First-principles data

Q: What does SevenNet-0 (machine-learned potential) give for tetragonal NaLaHf<sub>2</sub>O<sub>6</sub> (I-42m) (under biaxial strain of +1% in the (110) plane)?
A: The V/N is 13.7 Å3/atom.

Task: estimate the MACE-MPA-0 (machine-learned potential) result for rhombohedral SrPbF<sub>4</sub> (R-3m).
Answer: V/N 17.5 Å3/atom